Calculated properties

(101) α-cristobalite SiO$_{2}$ bearing 4.9 NH$_{2}$ groups per nm², etch step (*O)3Si(NH2) + H2O(g) → (*O)3Si(OH) + NH3(g) (H2O replacing NH2), A$_{cell}$ = 1.63 nm² by r2SCAN+rVV10 (remark: the surface is metastable, as it has a lower form) => ZPE correction to E$_{a}$ (adsorbed state → TS) -0.07 eV, ZPE(TS) − ZPE(separated reactants) 0.03 eV, ΔE$_{ZPE}$ of adsorption into the pre-reaction state 0.1 eV, ΔE$_{ZPE}$ (separated reactants → separated products) 0.03 eV
bare Ge(100), with buckled dimers (p(2×2)), reaction H2S → SH* + H* (dissociative adsorption), 1.28 nm² cell by r2SCAN+rVV10 => zero-point vibrational energy (ZPVE) correction to the barrier height, measured from the adsorbed state -0.10 eV, ΔZPE of the transition state relative to the separated reactants -0.02 eV, ZPE(adsorbed state before reaction) − ZPE(separated reactants) 0.07 eV, ZPE(product) − ZPE(separated reactants) 0.04 eV